## YAlN2 (#141)
DFT (PBEsol) results
average volume per atom: 11.7 Å³ per atom